First-principles data

* tetragonal Sr2Pd3CuZn4 [#115], Al substituting for Zn (Al_Zn) (site 1 of 3), doped with 25% aluminum: HSE06 density of states within about 0.4 eV of the Fermi level 0.335 states/eV per atom
* α-TiAu: BEEF-vdW density of states within about 0.4 eV of the Fermi level 0.618 states/eV per atom